Calculated properties

Formula; Symmetry; Case; Method; Remark; Result
hydroxylated low-cristobalite SiO2(101) with 4.9 non-geminal silanols per nm²; -; etch step (*O)3Si(OH) + HF(g) + NH3(g) → (*O)2SiF(OH) + *OH + NH3(g) (HF breaking the Si-O back bond, with NH3 as the proton's relay), in-plane supercell area: 1.63 nm2; RPBE//r²SCAN+rVV10; "not checked against measurements; a proton is already shared or passed in the adsorbed state; other bonds change too"; joint adsorption energy of both molecules prior to reaction, with negative values for bound states -1.02 eV
indium zinc oxide (amorphous, 5 In per 1 Zn); -; "O atom (neighbours In at 2.11 Å (which has 5 O), In at 2.12 Å (5 O), In at 2.23 Å (6 O), In at 2.27 Å (6 O); 3.8 Å from the defect) at an O vacancy (charge +2; the missing O was bonded to 3 In; nearest metals In at 1.9 Å, In at 2.1 Å, In at 3.0 Å, In at 3.6 Å and In at 3.7 Å), 1 eV broadening applied, energy calibrant: measured ZnO peak"; LAK with a full core hole on r²SCAN geometries; "not checked against measurements; a learned potential made the glass; includes a lasting rearrangement of the glass"; "σ_peak (O K-edge absorption, 1st of 3 peaks) 1.00 Mb; maximum cross-section σ_max of O K-edge absorption peak 2 of 3 0.69 Mb; σ_abs at the 3rd of 3 O K-edge peaks 0.42 Mb"
CuBr(110); -; reaction Cu* + Br* → Cu vacancy + CuBr(g) at a top Cu atom (originally bonded to 3 Br), 1.78 nm² cell; r²SCAN+rVV10; "not checked against measurements; the whole slab distorted, so it may not be the real surface"; ΔE_des of the etch product 2.92 eV
AlN; P63mc, #186; (10-10) cleavage with Si replacing Al atoms at the fracture plane, WZ phase, Si coverage of the plane 1.62 nm⁻² = 1 per 4 primitive surface cells, cell charge q = 0, interlayer distance at the cut 1.79 Å, both surfaces Al–N terminated; r²SCAN; on a k-mesh that may miss the band edges; calculated bandgap at a rigid opening displacement of 2.2 Å 0.38 eV
indium gallium oxide (amorphous, 3 In per 1 Ga); -; "O atom (bonded to 3 In; to 3 In and 1 Ga without the defect; 2.35 Å from the defect) at an O vacancy (charge +2; the missing O was bonded to 4 In; nearest metals In at 2.1 Å, In at 2.2 Å, In at 2.4 Å, In at 2.6 Å and In at 3.5 Å)"; HSE06 on r²SCAN geometries; "such values missed their lab check; a learned potential made the glass; the structure isn't a minimum in HSE06"; ¹⁷O C_Q 3.88 MHz
H2 on chd-precovered Ru(10-15) (1.8 chd/nm²); -; 1.69 nm² cell, chd: 1,3-cyclohexadiene; r²SCAN+rVV10//rev-vdW-DF2; "the same calculation in rev-vdW-DF2 missed its lab check on clean surfaces; an adsorbed state may be short-lived; it may split as it lands"; adsorption energy (negative values indicate binding) -0.71 eV
in-plane diffusion of the F interstitial within the (101) twin boundary in C54 TiSi2; -; lattice parameters labelled so that a < b < c; GGA-PBEsol; "not checked against measurements; some host atoms leave their sites in the lowest form"; "migration barrier along the easiest direction, referenced to bulk 0.47 eV; migration barrier in the easiest direction minus the bulk's, plus the segregation energy 0.22 eV"
Ru in place of one Ti atom 0.2 Å below the TiN(100) surface; -; -; r²SCAN+rVV10 on rescaled rev-vdW-DF2 geometries; the same calculation in rev-vdW-DF2 missed its lab check on pure metals; "E_f(Ru_Ti) with respect to solid Ru and Ti 4.79 eV; segregation energy ΔE_seg referenced to a like site 4.2 Å beneath the surface (negative values favour this site) -0.54 eV"
model 4 of the polar SiO2/4H-SiC interfaces; -; "C atom (bonded to 1 C at 1.64 Å and 3 Si at 1.90 to 1.92 Å; 3.2 Å from the defect's centre; 1.3 Å into the 4H-SiC from the interface at the Si face (0001) of 4H-SiC) at a regular C-C bond with added 2 H (charge +2; 0.1 Å into the 4H-SiC from the interface at the Si face (0001) of 4H-SiC) in a stack"; HSE06 ΔSCF; "atoms' shifts narrowly missed their lab check; one small model of the interface; a bond of the stack has broken; the named bond stays whole, and another breaks"; C 1s core-level shift relative to the same atom in the defect-free structure 0.81 eV
amorphous mixed oxide of indium, gallium and zinc in the atomic proportions 1:4:1; -; "O atom (bonded to 3 Ga; 3.04 Å from the defect) at an O vacancy holding one H (charge +1; as H on metal; the missing O was bonded to 1 In and 3 Ga; nearest metals Ga at 1.9 Å, Ga at 2.1 Å, Ga at 2.5 Å, In at 2.5 Å and Ga at 3.2 Å)"; r²SCAN; "such values missed their lab check; a learned potential made the glass"; "¹⁷O C_Q 6.15 MHz; ηQ 0.12"
beta-N4Si3; P63/m, #176; titanium–phosphorus defect pair (Ti_Si–P_Si), ground-state structure at each charge state q; DD-r²SCAN; "the supercell may bias an open shell's anisotropy; not checked against measurements"; "formation energy sensitivity to equibiaxial tensile strain in the (001) plane for the defect with charge 0, ∂E_form/∂ε -73 meV/%; rate of change of the formation energy with uniaxial-stress tensile strain along [100], q = 0, lowest value over orientations -61 meV/%; dE_f/dε for uniaxial stress ∥ [100] (ε > 0 in tension, q = 0, max. over orientations) 13 meV/%"
CdTe (F-43m) with As replacing 1.56% of the Te atoms (2.3×10²⁰ cm⁻³); -; ordered doping with neutral centers, lattice parameters constrained to undoped r2SCAN+rVV10 values, excluding spin-orbit coupling; LAK on r²SCAN geometries; not checked against measurements; EV − EF (undoped host with the same number of holes in jellium) 0.080 eV